formula; symmetry; system; method; remark; result
hexagonal Ta5N6; P6_3/mcm; point defect Si_{N}; optB86b-vdW on r²SCAN geometries; not checked against measurements; solution energy of Si relative to bulk Si and N2 4.50 eV
gaseous GaI; -; name: gallium monoiodide; G0W0@ωB97X-D3(BJ)//ωB97X-D3(BJ); not checked against measurements; "ionisation energy of occupied level 2, counted from the highest, degenerate levels grouped 9.7 eV; ionisation energy of occupied level 3, counted from the highest, degenerate levels grouped 13.3 eV; ionisation energy of occupied level 4, counted from the highest, degenerate levels grouped 20.5 eV; ionisation energy of occupied level 5, counted from the highest, degenerate levels grouped 27.0 eV"
rutile SnO2; P42/mnm; N on O's site next to Zn on Sn's site, charge 0, spin 1/2, about C1 symmetry, nucleus: Sn with 5 O at 2.03 to 2.08 Å and 1 N at 2.17 Å, 2.17 Å from the atom with the most spin; HSE06; -; "spin-up minus spin-down electron count in the atom's Voronoi cell -0.003 electrons; Ns↑ − Ns↓ in the atom's PAW sphere -0.006 electrons; p-orbital spin population in the atom's PAW sphere -0.005 electrons; Nd↑ − Nd↓ in the atom's PAW sphere 0.001 electrons; f-electron spin density integrated over the atomic PAW sphere 0.003 electrons"
corundum (Al2O3); -; point defect Re_{Al}, charge +2, spin 1, about C1 symmetry, nucleus: O with 1 Re at 1.88 Å and 3 Al at 1.89 to 2.12 Å, 1.88 Å from the atom with the most spin; HSE06; -; "isotropic ¹⁷O hyperfine constant A_iso -0.68 MHz; anisotropic ¹⁷O hyperfine coupling constant b (A∥ = a + 2b) -6.11 MHz; ¹⁷O quadrupolar coupling constant CQ -2.37 MHz; asymmetry parameter of the electric-field-gradient (EFG) tensor 0.31; spin-up minus spin-down electron count in the atom's Voronoi cell 0.080 electrons; p-orbital spin population in the atom's PAW sphere 0.035 electrons"
Gd-doped polar orthorhombic HfO2 (Pca2₁) with Gd on 6.25% of cation sites and charge-compensating vacancies on 1.56% of O sites; -; (111) film, εxx = εyy = 0%, single SQS cell (Hf30Gd2O63), lowest unconstrained switching pathway found, 32 f.u. switched; r2SCAN; not checked against measurements; energy barrier for polarization reversal 47.0 meV per formula unit
β-Si3N4; P63/m; B on Si's site next to Ge on Si's site, charge 0, spin 1/2, about Cs symmetry, nucleus: Si with 4 N at 1.72 to 1.74 Å, 3.5 Å from the atom with the most spin, mean of 2 alike; HSE06; -; "spin-up minus spin-down electron count in the atom's Voronoi cell 0.000 electrons; p-orbital spin population in the atom's PAW sphere -0.001 electrons; Nd↑ − Nd↓ in the atom's PAW sphere 0.001 electrons"
amorphous InGaO_x (In/Ga = 1/1); -; O atom (bonded to 3 In and 1 Ga at 1.90 to 2.29 Å), non-defective cell, melt-quench realization 8; r²SCAN with semicore states; "such values missed their lab check; a learned potential made the glass"; nuclear quadrupole coupling constant C_Q of ¹⁷O 2.31 MHz
amorphous indium gallium zinc oxide with an atomic ratio of In:Ga:Zn = 1:3:6; -; Zn atom (bonded to 4 O at 1.92 to 2.03 Å), non-defective cell, melt-quench realization 8; r²SCAN with semicore states; "such values missed their lab check; a learned potential made the glass"; nuclear quadrupole coupling constant C_Q of ⁶⁷Zn 15.8 MHz
a free-standing (111) film of 6 cation layers cut from monoclinic (P21/c) ZrO2; -; bare, doped with 2 Y for Zr and 1 O vacancy per 49 Å² cell, dopants in the middle layers; LDA on r²SCAN+rVV10 geometries; not checked against measurements; "solution energy with chemical potentials set by bixbyite-type Y2O3 and m-ZrO2 0.653 eV per Y; magnitude of the dopant-induced change in the vacuum potential step across the slab 0.23 eV"
zinc-blende ZnSe; F-43m; Al_{Zn}–Li_{Zn} pair, charge 0, atom: Al with 4 Se at 2.37 to 2.42 Å, part of the defect; PBEsol ΔSCF on r²SCAN geometries; such values missed their lab check, which had only other elements; Al 2p core-level shift with respect to Al_Zn in the +1 charge state -0.36 eV
a bilayer of ZrSSe (S-Zr-Se from the bottom) on GaSe sliding from AbbA BaC to AbbA CbA stacking; -; sites lettered from the bottom, anions in capitals, strained to a common lattice; LDA; not checked against measurements; peak interlayer shear stress (out of AbbA CbA stacking) 458 MPa
formation of COOH* and H* from HCOOH* on the Mo(321) slab with Cp preadsorbed at a surface density of 2.4 nm⁻²; -; supercell area of 1.67 nm²; harmonic transition-state theory on RPBE//rev-vdW-DF2; "the layer has a lower arrangement that the search missed; the barrier may be far too high, as the path may not begin at the reactant's lowest pose"; "log₁₀ of the forward rate constant kf (s⁻¹) at 200 °C 7.9; log₁₀ of the forward rate constant kf (s⁻¹) at 300 °C 8.8; log₁₀ of the forward rate constant kf (s⁻¹) at 400 °C 9.4; log10 of the reverse rate constant in s⁻¹ at 300 °C, per site at unit coverages 4.5"
Si–Si bond rupture in aqueous medium with NH2O⁻ as the etching species (silicon represented by the cluster SiH2(OH)–SiH3); -; 3 additional explicit water molecules, 1 M etchant, associative mechanism; ωB97M-V/SMD//B3LYP-D4; this method missed its lab check; "gas-phase ΔEel part of the activation Gibbs energy at 25 °C 26.0 kJ mol⁻¹; implicit solvation contribution to the free energy barrier at 25 °C -3.6 kJ mol⁻¹; ZPE correction to the activation free energy at 25 °C -1.3 kJ mol⁻¹; thermal enthalpy term in the activation free energy at 25 °C -2.7 kJ mol⁻¹; −TΔ‡S (25 °C) 8.7 kJ mol⁻¹"
NiSi2; Fm-3m; Sn migration by the interstitial mechanism; PBEsol on r²SCAN geometries; not checked against measurements; "Em (3D) 1.92 eV; dissolution energy of Sn at the rate-limiting saddle point (reference: bulk tin) 6.97 eV"
monoclinic ZrO2; P2_1/c; Ta_{Zr}–H_{i} pair, lowest-energy structure taken separately for each charge; DD-r²SCAN; "the pair may not be bound; not checked against measurements"; "min eig(Pij), elastic dipole tensor, q = +2, EF − E_VBM = 0 (positive for expansion) -11.0 eV; middle principal elastic dipole moment at charge +2, Fermi level at VBM (sign convention: positive expands the crystal) -3.3 eV; largest eigenvalue of the defect force-dipole tensor at charge +2, with the Fermi level at the valence band edge (positive when the defect expands the lattice) 0.7 eV"
(101)-oriented α-cristobalite SiO2 with a single-silanol surface concentration of 4.9 × 10¹⁴ cm⁻²; -; B atom (bonded to 3 I, and to O of the surface) of intact adsorbed BI3, surface concentration Γ = 0.61 nm⁻²; r²SCAN+rVV10; -; "length of the shortest boron–iodine bond 2.22 Å; d_max(B–I) 2.27 Å; B–O bond length to the surface 1.52 Å; height above the topmost non-hydrogen atom of the adsorbate-free surface 1.4 Å"